DFT results

## GaAl₇N₈ (#8), Tiᵢ, atomically ordered alloy
DD-RSH-CAM results
d_min(Ti–N), q = +4: 1.78 angstrom
d_min(Ti–N), q = +3: 1.83 angstrom
d_min(Ti–N), q = +2: 2.02 angstrom
d_min(Ti–N), q = +1: 2.13 angstrom
d_min(Ti–N), q = 0: 2.24 angstrom
d_min(Ti–Ga), q = -2: 2.05 angstrom

## Ta₃N₅ (tantalum(V) nitride) (#63), Tiᵢ
r²SCAN results
d_min(Ti–N), q = +4: 2.10 angstrom
d_min(Ti–N), q = +3: 2.21 angstrom
d_min(Ti–N), q = +2: 2.22 angstrom
d_min(Ti–N), q = +1: 2.23 angstrom
d_min(Ti–N), q = 0: 2.19 angstrom

## ScAl₇N₈ (#8), Tiᵢ, atomically ordered alloy
r²SCAN results
d_min(Ti–N), q = +4: 1.85 angstrom
d_min(Ti–N), q = +3: 1.91 angstrom
d_min(Ti–N), q = +2: 2.09 angstrom
d_min(Ti–N), q = +1: 2.20 angstrom
d_min(Ti–N), q = -1: 2.06 angstrom
d_min(Ti–N), q = -3: 2.02 angstrom